DFT results

GAM run on NdH2O2Cl [P21/m] finished: magnetic moment = 0.50 μB per atom
r2SCAN meta-GGA run on tetragonal CsGdTe₄ (100) surface [P4/nbm, No. 125], t_film = 13.5 Å finished: magnetic moment = 1.17 μB per atom
optB88-vdW run on cubic CoPt₃ (111) surface [Pm-3m, No. 221], t_film = 4.4 Å finished: magnetic moment = 0.74 μB per atom
r2SCAN meta-GGA run on orthorhombic Fe₅Ir (010) surface [Cmmm, No. 65], t_film = 13.0 Å finished: magnetic moment = 2.58 μB per atom
HSE06 hybrid DFT run on tetragonal CoPt₂ [I4/mmm, No. 139] finished: magnetic moment = 0.90 μB per atom
HSE06 hybrid DFT run on orthorhombic Sc₃RhCo₂Ge₃ (010) surface [Amm2, No. 38], t_film = 5.5 Å finished: magnetic moment = 0.38 μB per atom
DFT (PBEsol) run on cubic Ra₂LaOsO₆ (110) surface [Fm-3m, No. 225], t_film = 9.1 Å (remark: not the ground state; doubtful) finished: magnetic moment = 0.10 μB per atom
r2SCAN meta-GGA run on hexagonal CoCu₂ [P-6m2, No. 187] finished: magnetic moment = 0.60 μB per atom
BEEF-vdW run on tetragonal LaNbMnGe₂ (100) surface [I-4m2, No. 119], t_film = 8.1 Å finished: magnetic moment = 0.37 μB per atom
DFT (PBEsol) run on monoclinic V₃Cr₅C₄O₄ [Cm, No. 8] (remark: doubtful: the cells may be in different spin or electronic states, so their differences needn't come from the stated change) finished: magnetic moment = 0.01 μB per atom
HISS run on FeIr2Pd [R3m] finished: magnetic moment = 1.33 μB per atom
BEEF-vdW run on monoclinic CuZnP₂O₇ [C2/c, No. 15] finished: magnetic moment = 0.09 μB per atom
r2SCAN meta-GGA run on rhombohedral Fe₆ZrGe₄ (0001) surface [R-3m, No. 166], t_film = 6.6 Å (remark: not the ground state) finished: magnetic moment = 1.55 μB per atom
DFT (PBEsol) run on tetragonal Fe₄Ir (110) surface [I4/m, No. 87], t_film = 9.1 Å finished: magnetic moment = 2.22 μB per atom
r2SCAN+D3(BJ)-ATM run on hexagonal Zr₂VC [P6₃/mmc, No. 194] finished: magnetic moment = 0.38 μB per atom
DFT (PBEsol) run on In2MnNiO6 [P21/c], (010) surface, 8.0 Å film finished: magnetic moment = 0.50 μB per atom
CAM-B3LYP run on rhombohedral Na₂MgCoF₆ [R3, No. 146] finished: magnetic moment = 0.30 μB per atom
HSE06 hybrid DFT run on tetragonal Co₄Fe₃Ni [P-4m2, No. 115] finished: magnetic moment = 2.06 μB per atom
BLYP run on tetragonal CsCo₂S₂ (101) surface [I4/mmm, No. 139], t_film = 10.7 Å finished: magnetic moment = 0.65 μB per atom
SOGGA run on trigonal Mo₃MnGa₂C₂ (11-20) surface [P3m1, No. 156], t_film = 7.5 Å finished: magnetic moment = 0.11 μB per atom
DFT (PBEsol) run on orthorhombic Cu₃GeO₄ (010) surface [Pmn2₁, No. 31], t_film = 10.9 Å finished: magnetic moment = 0.12 μB per atom
DFT (PBEsol) run on CoCu3Al4 [P4/mmm], (110) surface, 10.3 Å film finished: magnetic moment = 0.01 μB per atom
DFT (PBEsol) run on rhombohedral PtNiF₂ (11-20) surface [R-3m, No. 166], t_film = 8.4 Å finished: magnetic moment = 0.60 μB per atom
HSE06 hybrid DFT run on orthorhombic FeNi₅ [Cmmm, No. 65] finished: magnetic moment = 1.22 μB per atom
HSE06 hybrid DFT run on Ti₆Bi₂P, (10-10) thin film, thickness: approx. 12 Å, indexing: ordered cell, substitution: Sc for outermost Ti finished: magnetic moment = 0.26 μB per atom
r2SCAN meta-GGA run on orthorhombic FeCo₃Ge (010) surface [Cmcm, No. 63], t_film = 14.1 Å finished: magnetic moment = 1.44 μB per atom
BEEF-vdW run on tetragonal WCoPt₂ (100) surface [I4/mmm, No. 139], t_film = 7.5 Å finished: magnetic moment = 0.33 μB per atom
r2SCAN meta-GGA run on ThCrS3 [Pnma], (100) surface, 3.5 Å film (remark: not the ground state) finished: magnetic moment = 0.80 μB per atom
DFT-LDA run on CoAl3 [P63/mmc], (0001) surface, 3.7 Å film finished: magnetic moment = 0.15 μB per atom
DFT-LDA run on rhombohedral Ba₂PtNi [R3m, No. 160] (remark: doubtful: the smearing may have much effect on the result) finished: magnetic moment = 0.00 μB per atom
DFT (PBEsol) run on Ta₃W₂Mo, (100) thin film, thickness: approx. 8 Å, indexing: ordered cell, substitution: Co for outermost W finished: magnetic moment = 0.10 μB per atom
r2SCAN meta-GGA run on hexagonal Ti₃PdPt₂In₃ [P-6, No. 174] finished: magnetic moment = 0.22 μB per atom